compound & space group & case & functional & remark & result \\
\hline
rutile TiO2 with 1 Dy for Ti and 1 Ta for Ti in 8 formula units & - & lowest arrangement found, stress-free, space group Cm, the ideal rutile cell's axes a ≤ b, single domain at 0 K and fixed strain & GGA-PBEsol & the same calculation in r2SCAN+rVV10 missed its lab check; the cell is polar, so this may be a frozen ferroelectric's response; undoped rutile TiO2 comes out much too soft & permittivity between fields of ±1 MV/cm (along b) 128; polarization induced by 1 MV/cm (along b, in the stiffer sense) 9.45 μC/cm²; energy density stored at 1 MV/cm (along b, in the stiffer sense) 4.03 J/cm³; polarization induced by 1 MV/cm (along b, in the softer sense) 13.11 μC/cm²; energy density stored at 1 MV/cm (along b, in the softer sense) 6.14 J/cm³ \\
gaseous Cu(NEtMe) & - & name: (ethylmethylamido)copper & r2SCAN-D4//ωB97X-D3(BJ) & not checked against measurements & vertical ionization energy 6.85 eV; adiabatic ionization energy 6.63 eV; vertical electron affinity 0.90 eV; adiabatic electron affinity 0.97 eV; anion vertical detachment energy 1.11 eV \\
perovskite SrTiO$_3$:Ge (1 Ge_Ti per 8 f.u.) & - & sp. gr. R-3, zero applied stress & HSE06 on r2SCAN+rVV10 geometries & not checked against measurements; its symmetry isn't settled & computed band gap 3.49 eV \\
β-gallium(III) oxide & C2/m & Na$_{Ga}$ defect, octahedral Ga site, -2 charge state, free-carrier scattering neglected, defect concentration 1×10²⁰ cm⁻³ & r2SCAN + T-matrix and Boltzmann transport & this method missed its lab check on dopants that give free carriers; the longest shear waves are probably too slow & mean phonon-defect scattering rate from the mass change alone (1 THz) 0.034 ns⁻¹ \\
gas-phase dissociation GeMe(CF3) → GeMe + CF3 & - & - & CCSD(T)//ωB97X-D3(BJ) & not checked against measurements & bond dissociation energy at 0 K 2.83 eV \\
polar orthorhombic HfO$_2$ whose cation sites are 6.25% La and 3.12% Si, with 1.56% of the O sites vacant to compensate & - & fully relaxed, one Hf$_{29}$La$_2$SiO$_{63}$ special quasirandom structure (SQS), single-domain, x_1 along the long axis and x_3 along P, with P referenced to fluorite & r2SCAN+rVV10 & not checked against measurements; a more distorted form of the stress-free polar phase is lower & elastic constant C44 85 GPa; elastic constant C55 76 GPa; elastic constant C66 111 GPa \\
CF$_2$ on NH$_2$/H-terminated Si(100)-(2×1), one of each per dimer, with the NH$_2$ groups all on one side of the dimer row & - & associative (non-dissociative) adsorption at 0.85 nm⁻² & r2SCAN+rVV10 & at best metastable, as a reacted form is lower in r2SCAN+rVV10; some Bader basins are ill defined & net Bader charge on the adsorbate -0.34 e \\
TiF$_4$* on N/Ti-terminated TiN(100) & - & - & rev-vdW-DF2 & this method missed its lab check on binding energies & harmonic free energy of adsorption at 10 Pa (200 °C) -1.65 eV; harmonic free energy of adsorption at 10 Pa (300 °C) -1.38 eV; harmonic free energy of adsorption at 10 Pa (400 °C) -1.10 eV \\
isolated system of one neutral vanadium atom and one neutral antimony atom & - & lowest state found, E$_{int}$/V$_{nn}$, with V$_{nn}$ the nuclear repulsion energy & scalar-relativistic r2SCAN & not checked against measurements & screening function (0.6 Å apart) 0.0377; screening function (0.7 Å apart) 0.0254; screening function (0.8 Å apart) 0.0180; screening function (0.9 Å apart) 0.0132 \\
InGaZnO$_4$ (amorphous) & - & O atom (bonded to 2 In and 1 Ga; 3.70 Å from the defect) at interstitial H (charge -1; as H on metal; nearest metals Ga at 1.8 Å, In at 2.0 Å, Ga at 2.9 Å, In at 2.9 Å and In at 3.0 Å) & LAK on r2SCAN geometries & such values missed their lab check; a learned potential made the glass; usually not the lowest form at this charge & quadrupole coupling C_Q of ¹⁷O 3.07 MHz \\
bare Cu(111) & - & reaction MoCl5 → MoCl5* (between the inhibitors) at a full inhibitor layer of butanethiol (bound by BuSH → C4H9S* + ½ H2; 6.1 per nm²), less one molecule per cell,, 1.48 nm² cell & rev-vdW-DF2//r2SCAN+rVV10 & not checked against measurements & reaction energy (from the separated reactants to the adsorbed products) -1.00 eV \\
β-Si$_3$N$_4$ (0001) surface with NH$_2$ and NH densities of 6.0 and 6.0 nm⁻², respectively & - & reaction N-MoCl4* + NH3 → N-MoCl3(NH2)* + HCl (co-reactant's ligand exchange; following N-H* + MoCl5 → N-MoCl4* + HCl; the grafted Mo is bonded to one N of the surface; one surface proton has also moved), in-plane supercell area 1.50 nm² & r2SCAN+rVV10 & not checked against measurements & adsorption energy before reaction (negative if bound) -0.91 eV \\